DFT results

Ta$_{2}$W$_{3}$ (space group C2/m, #12) by PBE+SOC => average DOS within approximately ±0.2 eV of the Fermi level 0.491 states/eV per atom
MnIr2Au (space group Pmm2) by GGA-PBE (remark: not the ground state) => average DOS within approximately ±0.2 eV of the Fermi level 0.951 states/eV per atom, mean Fermi speed 2.745 10⁵ m/s, spin polarisation near the Fermi level 1.98 %, maximum local spin moment 3.478 μB
FeSe (space group P4/nmm, #129), -1.5% [110] uniaxial strain by rev-vdW-DF2 (remark: doubtful) => average DOS within approximately ±0.2 eV of the Fermi level 0.774 states/eV per atom, mean Fermi speed 2.415 10⁵ m/s, E$_{strained}$ − E$_{unstrained}$ 2.028 meV atom⁻¹, uniaxial stress (tension positive) -2.226 GPa
VW$_{3}$ (space group Cmmm, #65), under biaxial strain of +1% in the (001) plane, other dimensions fixed by PBE+SOC => average DOS within approximately ±0.2 eV of the Fermi level 0.469 states/eV per atom
MnPtAgGe (space group F-43m, #216), constrained to the MnCoAgGe lattice by LDA => average DOS within approximately ±0.2 eV of the Fermi level 0.437 states/eV per atom, mean Fermi speed 4.911 10⁵ m/s, spin polarisation near the Fermi level 5.45 %, maximum local spin moment 3.355 μB
W2NbCN2 (space group Pm) by LDA => average DOS within approximately ±0.2 eV of the Fermi level 0.347 states/eV per atom
tetragonal MoGe$_{2}$, biaxially strained by +0.5% in the (001) plane by r²SCAN => average DOS within approximately ±0.2 eV of the Fermi level 0.147 states/eV per atom, E$_{strained}$ − E$_{unstrained}$ 0.825 meV atom⁻¹, mean in-plane stress σ$_{∥}$ (positive = tensile) 1.977 GPa
Sr2Y2CP2 (space group P-6m2), +3% uniaxial strain along [1-100], other dimensions held by r²SCAN => average DOS within approximately ±0.2 eV of the Fermi level 0.105 states/eV per atom
CaCu$_{2}$Ge$_{2}$ (space group I4/mmm, #139), constrained to the CaCu$_{2}$Si$_{2}$ lattice by r²SCAN => average DOS within approximately ±0.2 eV of the Fermi level 0.270 states/eV per atom
Sn$_{2}$AsI (space group R-3m, #166) by LDA (remark: doubtful) => average DOS within approximately ±0.2 eV of the Fermi level 0.130 states/eV per atom
Ta$_{3}$CN$_{2}$ (space group Amm2, #38), biaxially strained by -2.4% in the (001) plane by GGA-PBEsol => average DOS within approximately ±0.2 eV of the Fermi level 0.209 states/eV per atom, E$_{strained}$ − E$_{unstrained}$ 27.65 meV atom⁻¹, mean in-plane stress σ$_{∥}$ (positive = tensile) -16.35 GPa
cubic ReO$_{3}$, under uniaxial strain of +2% in the [001] direction, other dimensions fixed by r²SCAN (remark: doubtful) => average DOS within approximately ±0.2 eV of the Fermi level 0.224 states/eV per atom
Hf$_{2}$AlTiC$_{4}$ (space group Pmmm, #47) by GGA-PBE => average DOS within approximately ±0.2 eV of the Fermi level 0.327 states/eV per atom
InGe (space group I-4m2, #119) by GGA-PBE => average DOS within approximately ±0.2 eV of the Fermi level 0.485 states/eV per atom
Ag$_{2}$H$_{2}$PCl (space group Amm2, #38), at a pressure of 12 GPa by SCAN => average DOS within approximately ±0.2 eV of the Fermi level 0.057 states/eV per atom
Si$_{2}$CGe (space group Pmn2$_{1}$, #31) by PBEsol+D3 => average DOS within approximately ±0.2 eV of the Fermi level 0.132 states/eV per atom
B2 NiAl (space group Pm-3m, #221), under biaxial strain of +1% in the (001) plane, other dimensions fixed by revPBE => average DOS within approximately ±0.2 eV of the Fermi level 0.439 states/eV per atom, mean Fermi speed 7.074 10⁵ m/s
Ni$_{2}$PAsSe$_{6}$ (space group Cm, #8), under biaxial strain of -3.6% in the (001) plane, other dimensions fixed by LDA => average DOS within approximately ±0.2 eV of the Fermi level 0.614 states/eV per atom, E$_{strained}$ − E$_{unstrained}$ 29.68 meV atom⁻¹, mean in-plane stress σ$_{∥}$ (positive = tensile) -7.294 GPa
B20 CrSi, under biaxial strain of +3% in the (001) plane, other dimensions fixed by GGA-PBEsol => average DOS within approximately ±0.2 eV of the Fermi level 1.151 states/eV per atom, E$_{strained}$ − E$_{unstrained}$ 31.81 meV atom⁻¹, mean in-plane stress σ$_{∥}$ (positive = tensile) 13.71 GPa
LiRuIn$_{2}$ (space group Fm-3m, #225), biaxially strained by +4.5% in the (110) plane by WC => average DOS within approximately ±0.2 eV of the Fermi level 0.523 states/eV per atom, mean Fermi speed 6.084 10⁵ m/s
YSi2 (space group P6/mmm), on the lattice of YGa2 by revTPSS => average DOS within approximately ±0.2 eV of the Fermi level 0.597 states/eV per atom, mean Fermi speed 6.920 10⁵ m/s
CoAuAs4 (space group C2/m) by rev-vdW-DF2 => average DOS within approximately ±0.2 eV of the Fermi level 0.532 states/eV per atom
MnPtPdNi (space group Pmmm, #47), [001], [100] shear strain component = +3.6% by GGA-PBEsol => average DOS within approximately ±0.2 eV of the Fermi level 0.959 states/eV per atom, mean Fermi speed 3.146 10⁵ m/s, spin polarisation near the Fermi level 7.92 %, maximum local spin moment 3.489 μB, E$_{strained}$ − E$_{unstrained}$ 6.467 meV atom⁻¹, tangential stress 4.343 GPa
rock-salt TiN (space group Fm-3m) by GGA-PBE => average DOS within approximately ±0.2 eV of the Fermi level 0.426 states/eV per atom, mean Fermi speed 6.998 10⁵ m/s
Pd$_{2}$Ni$_{2}$GeSi$_{3}$ (space group Pm, #6), biaxially strained by -1.5% in the (001) plane by rSCAN => average DOS within approximately ±0.2 eV of the Fermi level 0.284 states/eV per atom
Y$_{3}$Ti$_{3}$Al$_{2}$C$_{2}$ (space group P4mm, #99), biaxially strained by +4.5% in the (100) plane by LDA => average DOS within approximately ±0.2 eV of the Fermi level 0.827 states/eV per atom
TiIrO$_{4}$ (space group Cmmm, #65) by GGA-PBE => average DOS within approximately ±0.2 eV of the Fermi level 0.376 states/eV per atom
ZnY$_{6}$Ag (space group P-6m2, #187) by RPBE => average DOS within approximately ±0.2 eV of the Fermi level 1.228 states/eV per atom
L12 MnNi3 (space group Pm-3m) by LDA => average DOS within approximately ±0.2 eV of the Fermi level 1.037 states/eV per atom, mean Fermi speed 2.626 10⁵ m/s, spin polarisation near the Fermi level -3.66 %, maximum local spin moment 3.426 μB [observed: ordered moment = 3.18 μB (Cu3Au type, ordered, for Mn, 298 K, neutron diffraction)]
TaTiN (space group P4/nmm, #129), biaxially strained by -1% in the (100) plane by GGA-PBE => average DOS within approximately ±0.2 eV of the Fermi level 0.978 states/eV per atom
IrRu3Si4 (space group Pm) by GGA-PBEsol => average DOS within approximately ±0.2 eV of the Fermi level 0.510 states/eV per atom
WAl$_{2}$ (space group Cmmm, #65) by GGA-PBE => average DOS within approximately ±0.2 eV of the Fermi level 0.656 states/eV per atom